- ordered Hg0.5Zn0.5Se0.5Te0.5 (P-4m2, No. 115), Ga_Zn center (next to 4 Se), 1 out of 8: r2SCAN meta-GGA substitution energy 0.97 eV
- C2 N3 Nb2 Ti3(110) (I4/mmm, No. 139), thickness t = 8.6 Å: HSE06 hybrid DFT theoretical E_gap 0.00 eV
- KLaIn2Cl6 (R3), Se substituting for Cl (site 2 of 2), 1 in 18: DFT (PBEsol) total magnetization of the cell 1 μ_B, highest spin moment of any atom 0.247 μ_B
- Al1 O3 Y1 (R-3c, No. 167), neutral Vac_Al center, periodic cell with 40 atoms: HSE06 hybrid DFT average outward breathing displacement of the defect's nearest neighbours 0.100 Å, largest displacement of a host atom 0.467 Å
- Ba2 Cu2 O3 S1 (Fmmm, No. 69): r2SCAN meta-GGA S–neighbour distance averaged over the 2 closest atoms 2.211 Å
- LaYSbBi (R3m): WC mean density of states in a window of roughly ±0.4 eV centred on EF 0.196 states/eV per atom
- Ge1 Li1 Pd1 Sc1 (F-43m, No. 216): WC arithmetic mean of the Voigt and Reuss shear moduli 53.64 GPa, aggregate Young's modulus Y (VRH) 138.2 GPa, single-crystal elastic constant C11 142.9 GPa, single-crystal elastic constant C12 91.73 GPa
- Ca1 Co1 Si1(100) (P4/nmm, No. 129), thickness t = 17.4 Å: PET-OMat-S (machine-learned potential) E_surf 1.07 J/m2
- stannite Ag2CdGeSe4(100), thickness t = 14.7 Å: r2SCAN meta-GGA theoretical E_gap 0.81 eV
- filled skutterudite BaPt4Ge12, Ag_Pt center, 1 out of 8: optB88-vdW (remark: doubtful: it includes the strain energy of another functional's geometry) substitution energy 1.68 eV
- Cr1 P1 Ta1 (P31m, No. 157), neutral O_i center, supercell size: 27 atoms, reference: pure elements: r2SCAN+rVV10 (remark: doubtful: it includes the strain energy of another functional's geometry) ΔEf -0.85 eV
- Zr4NiZn3 (P4/mmm), (110) surface, 6.9 Å film: HSE06 hybrid DFT workfunction 3.99 eV